First-principles data

We ran r²SCAN on CaIrZn (C2/m, monoclinic) and found that its formation energy per atom is -0.4 eV atom⁻¹.
We ran r²SCAN on RaSiO3 (P212121, orthorhombic) and found that its formation energy per atom is -3.2 eV atom⁻¹.
We ran r²SCAN on HfFe4Cu (F-43m, cubic) and found that its formation energy per atom is 0.0 eV atom⁻¹.
We ran r²SCAN on Li2Ni3Ge2 (R-3m, rhombohedral) and found that its formation energy per atom is -0.4 eV atom⁻¹.
We ran r²SCAN on LiCa2Si3 (Pnnm, orthorhombic) and found that its formation energy per atom is -0.5 eV atom⁻¹.
When Sr8P5Te (I-4, tetragonal) is calculated with r2SCAN+rVV10, the formation energy per atom is -1.4 eV atom⁻¹.
When Y6CrBi2 (P-62m, hexagonal) is calculated with r2SCAN+rVV10, the formation energy per atom is -0.5 eV atom⁻¹.
We ran r²SCAN on Sc4AuGa12 (Im-3m, cubic) and found that its formation energy per atom is -0.5 eV atom⁻¹.
We ran r²SCAN on Zr2CoNi (P21/m, monoclinic) and found that its formation energy per atom is -0.3 eV atom⁻¹.
We ran r²SCAN on Ti4MoIr5 (P4/mmm) and found that its formation energy per atom is -0.8 eV atom⁻¹.
When Sc2RuAl3 (R-3m, rhombohedral) is calculated with r²SCAN, the formation energy per atom is -0.7 eV atom⁻¹.
We ran r2SCAN+rVV10 on C17H16O4S2 (C2/c) and found that its formation energy per atom is -0.2 eV atom⁻¹.
When Ba2SmInTe5 (Cmc21, orthorhombic) is calculated with r2SCAN+rVV10, the formation energy per atom is -1.6 eV atom⁻¹.
We ran r2SCAN+rVV10 on C7H9BrClNO4 (P-1, triclinic) and found that its formation energy per atom is -0.2 eV atom⁻¹.
When Y3CuAl2 (P4/mmm, tetragonal) is calculated with r²SCAN, the formation energy per atom is -0.4 eV atom⁻¹.
When Rb2ReS4 (Pnma, orthorhombic) is calculated with r2SCAN+rVV10, the formation energy per atom is -0.9 eV atom⁻¹.
We ran r²SCAN on ordered Sr2CuW0.8Mo0.2O6 (I4/m, tetragonal) and found that its formation energy per atom is -2.5 eV atom⁻¹.
We ran r²SCAN on Ba4OF6 (P63mc) and found that its formation energy per atom is -3.9 eV atom⁻¹.
When Rb2UPuSe4 (P2/m, monoclinic) is calculated with r2SCAN+rVV10, the formation energy per atom is -1.7 eV atom⁻¹.
We ran r2SCAN+U on inverse trirutile Cr2WO6 (P42/mnm) and found that its formation energy per atom is -2.3 eV atom⁻¹.
When C14H10Br2Cu2N4 (P21/c) is calculated with r2SCAN+rVV10, the formation energy per atom is 0.0 eV atom⁻¹.
We ran r2SCAN+rVV10 on Hg6As2Br2Cl (P-1, triclinic) and found that its formation energy per atom is -0.2 eV atom⁻¹.
We ran r²SCAN on LaZn2Al (Amm2, orthorhombic) and found that its formation energy per atom is -0.4 eV atom⁻¹.
When NaSc3Br8 (Cmc21) is calculated with r2SCAN+rVV10, the formation energy per atom is -1.8 eV atom⁻¹.